Simulation summary

crystal, symmetry, case, method, remark, formation energy [eV]
ordered GaAs0.75P0.25, "P-43m, cubic", "neutral As on the P site, 32-atom cell, from the pure elements", PBE+D3, doubtful: it includes the strain energy of another functional's geometry, 0.17
SiGe7, Cm, "neutral Ge vacancy (site 5 of 7), 32-atom cell, Ge-rich", DFT-PBE, -, 2.16
Cu2H, C2/m, "neutral B interstitial, 36-atom cell, H-rich", DFT-PBE, -, 1.93
VMoS2Se2, "P-6m2, hexagonal", "neutral Se vacancy, 24-atom cell, from the pure elements", optB88-vdW, doubtful: it includes the strain energy of another functional's geometry, 1.87
zinc silicon nitride, "P3m1, trigonal", "neutral Si vacancy, 36-atom cell, from the pure elements", PET-OMat-S (machine-learned potential), -, 4.20
In3AlGa2P3As3, P31m, "neutral H interstitial, 36-atom cell, from the pure elements", DFT-PBE, doubtful, 1.27
kesterite-type copper zinc tin sulphide, -, "neutral Cu vacancy (site 1 of 2), 32-atom cell, from the pure elements", DFT-PBE, -, 0.79
KPb2, "Fd-3m, cubic", "neutral K vacancy, 24-atom cell, K-rich", DFT-PBE, -, 1.47
Na6GeSe, "P-6m2, hexagonal", "neutral Na vacancy (9-fold site), 24-atom cell, from the pure elements", SevenNet-0 (machine-learned potential), -, 0.81
titanium disulphide, "P-3m1, trigonal", "neutral H interstitial, 27-atom cell, S-rich", PET-OMat-S (machine-learned potential), doubtful: it includes the strain energy of another functional's geometry, 0.30
ScCo2, "Fd-3m, cubic", "neutral Sc vacancy, 24-atom cell, Co-rich", DFT-PBE, -, 1.58
Cu2NF, "P-4m2, tetragonal", "neutral N vacancy, 32-atom cell, from the pure elements", DFT-PBEsol, doubtful: it includes the strain energy of another functional's geometry, -1.10
K2S, Fm-3m, "neutral Li interstitial, 24-atom cell, K-rich", DFT-PBEsol, -, 1.21
ordered Ta0.5Nb0.5C, "P-6m2, hexagonal", "neutral Ta on the Nb site, 32-atom cell, from the pure elements", DFT-PBE, -, -0.10
IrPtSi2, "P21/m, monoclinic", "neutral C interstitial, 32-atom cell, from the pure elements", rev-vdW-DF2, doubtful: it includes the strain energy of another functional's geometry, 3.65
PdNiAl3, "P3m1, trigonal", "neutral Al self-interstitial, 30-atom cell, from the pure elements", MACE-MPA-0 (machine-learned potential), -, 0.38
In5AlN6, P3m1, "neutral N vacancy (site 1 of 6), 36-atom cell, from the pure elements", SevenNet-l3i5+D3(BJ) (machine-learned potential), -, 1.84
WMoSSe3, Pmn21, "neutral Se vacancy (site 3 of 3), 24-atom cell, from the pure elements", r2SCAN+rVV10, doubtful: it includes the strain energy of another functional's geometry, 3.41
SnS2, Fd-3m, "neutral S vacancy, 24-atom cell, S-rich", PET-OMAD-S (machine-learned potential), -, 1.65
ordered Ga0.75Al0.25N, "P3m1, trigonal", "neutral N vacancy (site 4 of 4), 32-atom cell, from the pure elements", SevenNet-l3i5+D3(BJ) (machine-learned potential), -, 5.26
Hf3S5Se, "P3m1, trigonal", "neutral Hf self-interstitial, 36-atom cell, from the pure elements", MACE-MPA-0+D3(BJ) (machine-learned potential), -, -1.84
HfSn2S4Se2, "P3m1, trigonal", "neutral Se on the Sn site (next to 3 S and 3 Se), 36-atom cell, from the pure elements", DFT (LDA), -, 1.61
ordered Ge0.5Si0.5O2, "Pmn21, orthorhombic", "neutral Ge vacancy, 48-atom cell, from the pure elements", MACE-MPA-0 (machine-learned potential), -, 9.95
elemental silicon, "P-1, triclinic", "neutral monovacancy (site 3 of 4), 32-atom cell, from the pure elements", DFT-PBE, doubtful: it includes the strain energy of another functional's geometry, 2.50
half-Heusler IrMnSb, -, "neutral Ir on the Mn site, 24-atom cell, from the pure elements", PET-OMat-S (machine-learned potential), -, 1.02
GeSb2Te4, R-3m, "neutral Ge-on-Te antisite (next to 3 Sb and 3 Te), 28-atom cell, from the pure elements", PET-OMat-S (machine-learned potential), -, -0.06
Mo4S3Se3Te2, Pm, "neutral Se vacancy (site 1 of 3), 24-atom cell, from the pure elements", PET-MAD-S 1.6+D3(BJ) (machine-learned potential), -, 2.63
Ba2Hf7O16, "R-3, rhombohedral", "neutral O vacancy (site 1 of 4), 25-atom cell, from the pure elements", SevenNet-0 (machine-learned potential), -, 7.36
Cd3ZnS3Se, P3m1, "neutral Se-on-S antisite (site 2 of 3), 32-atom cell, from the pure elements", PET-OMAD-S (machine-learned potential), -, 0.21
Cu2ZnGeSe4, I-4, "neutral Se interstitial, 32-atom cell, from the pure elements", MACE-MPA-0 (machine-learned potential), -, 1.73
ordered Ge0.5Si2.5N4, "I-4, tetragonal", "neutral Si vacancy (site 1 of 2), 28-atom cell, from the pure elements", PBE+D3, doubtful: it includes the strain energy of another functional's geometry, 10.29
LiMg2Pt, "Fm-3m, cubic", "neutral Mg vacancy, 32-atom cell, from the pure elements", DFT-PBEsol, -, 1.31